Calculated properties

cubic zinc sulfide, temperature: 300, bands: hse06, carriers: holes, doping: 19 | perturbation theory (r2SCAN) | electronic dielectric constant supplied to AMSET 5.4
ScInSe2 (R-3m), temperature: 600, bands: hse06, carriers: electrons, doping: 19 | perturbation theory (r2SCAN) | electronic dielectric constant supplied to AMSET 10.8
ZnBe4Se5 (I-4m2), temperature: 300, bands: hse06, carriers: holes, doping: 19 | perturbation theory (r2SCAN) | electronic dielectric constant supplied to AMSET 5.7
Li6BeO4 (P6_3mc), temperature: 300, bands: hse06, carriers: holes, doping: 19 | perturbation theory (r2SCAN) | electronic dielectric constant supplied to AMSET 2.8
SmInSe2 (R-3m), temperature: 300, carriers: holes, doping: 19 | perturbation theory (PBEsol) | electronic dielectric constant supplied to AMSET 10.4
iodine monochloride (ICl) (P2_1/c) | perturbation theory (r2SCAN) | electronic dielectric constant supplied to AMSET 5.1